## O_i point defect near the interface of a-Al2O3 on a-InGaZnO4, distance to interface 1 = 2.3 Å, in a-InGaZnO4, CN(O) = 2 at q = +2, CN(Ga) = 2 and CN(Zn) = 1 at q = -2
DFT-HSE06 results
remark: one site in one model
total spin magnetisation in charge state +1: 1 Bohr magnetons
O–O bond length, the shortest bond of the O atom, in charge state +1: 1.298 angstrom
IAO-based partial atomic charge on O at total charge +1: -0.22 e
largest atomic Hirshfeld spin population, on O, charge state +1: 0.49 Bohr magnetons

## dangling bond on twofold Si-coordinated N with H added near the Si3N4/Si(001) interface, distance from interface 1 into the amorphous Si3N4: 0.4 Å
DFT-HSE06 results
remark: one site in one model
total spin magnetisation in charge state 0: 0.00 Bohr magnetons

## phosphorus on the indium site near the HfO2/InP(001) interface (In-terminated InP), 3.6 Å into the InP from interface 1, the upper cation-terminated (001) face of InP against HfO2, at a site bonded to 4 P
DFT-HSE06 results
remark: one site in one model; its depth differs with its charge
total spin magnetisation in charge state +1: 1 Bohr magnetons
shortest interatomic distance from the P atom to a bonded neighbour, O, charge state +1: 1.626 angstrom
IAO-based partial atomic charge on P at total charge +1: 0.59 e
largest atomic Hirshfeld spin population, on In, charge state +1: 0.23 Bohr magnetons

## O vacancy with added H near the amorphous HfO2/amorphous In2O3 interface, distance from interface 1 into the amorphous HfO2: 0.0 Å
DFT-HSE06 results
remark: one site in one model
total spin magnetisation in charge state +1: 0.00 Bohr magnetons
shortest interatomic distance from the H atom to a bonded neighbour, In, charge state +1: 2.085 angstrom
IAO-based partial atomic charge on H at total charge +1: -0.30 e

## O vacancy with added N near the amorphous Al2O3/amorphous InGaZn4O7 interface, distance from interface 1 into the amorphous InGaZn4O7: 2.2 Å
DFT-HSE06 results
remark: one site in one model
total spin magnetisation in charge state +2: 1 Bohr magnetons
shortest interatomic distance from the N atom to a bonded neighbour, O, charge state +2: 1.328 angstrom
IAO-based partial atomic charge on N at total charge +2: -0.65 e
largest atomic Hirshfeld spin population, on N, charge state +2: 0.63 Bohr magnetons

## hydrogen interstitial near the interface between orthorhombic Hf0.5Zr0.5O2(100) and amorphous SiO2, distance to interface 2 = 1.4 Å, in a-SiO2, CN(O) = 1 at q = +1, CN(Hf) = 1 and CN(Zr) = 1 at q = -1
DFT-HSE06 results
remark: one site in one model
total spin magnetisation in charge state +1: 0.00 Bohr magnetons
shortest interatomic distance from the H atom to a bonded neighbour, O, charge state +1: 0.963 angstrom
IAO-based partial atomic charge on H at total charge +1: 0.42 e

## B substituting for N in free-standing single-layer h-BN
DFT-HSE06 results
remark: such sites, shapes and spins missed their lab check
total magnetic moment (spin only) in charge state +1: 1 Bohr magnetons
total magnetic moment (spin only) in charge state 0: 0.0 Bohr magnetons
total magnetic moment (spin only) in charge state -1: 1 Bohr magnetons

## Sn_Mo in free-standing monolayer 2H-MoTe2
DFT-HSE06 results
remark: may be a broken-symmetry spin state; such sites, shapes and spins missed their lab check
total magnetic moment (spin only) in charge state -1: 1 Bohr magnetons
total magnetic moment (spin only) in charge state -2: 0.0 Bohr magnetons